{"formula": "AgNaF4", "sg": "I4/mcm", "xc": "HSE06", "calculated smallest direct gap [eV]": 3.50}
{"formula": "MoKBr4", "sg": "P2/c", "xc": "r²SCAN+rVV10", "net spin moment [μB/atom]": 0.0}
{"formula": "Co2Ga2Se2S3", "sg": "C2", "xc": "r2SCAN", "largest altermagnetic band splitting [eV]": 0.31, "average altermagnetic spin splitting [eV]": 0.057, "E(lowest non-altermagnetic order) − E(lowest altermagnetic order) [meV per magnetic atom]": 10.8}
{"formula": "Cr3FeS6", "sg": "P-1", "xc": "r²SCAN, by a search for non-collinear orders", "M_tot (noncollinear) [μB per formula unit]": 4.00}